Compound	Case	Method	Mo–I distance (bond broken in the reaction) [Å]	Mayer bond order (MBO) of the Mo–I bond cleaved during the reaction	B–Cl distance (bond broken in the reaction) [Å]	Mayer bond order (MBO) of the B–Cl bond cleaved during the reaction	Mo–Cl distance (bond formed in the reaction) [Å]	Mayer bond index of the Mo-Cl bond that the reaction creates
entrance-channel complex of the gas-phase MoI$_{4}$ + BCl$_{3}$ → MoClI$_{3}$ + BCl$_{2}$I exchange reaction	triplet	ωB97X-D3(BJ)	2.54	1.24	1.74	1.31	4.06	0.00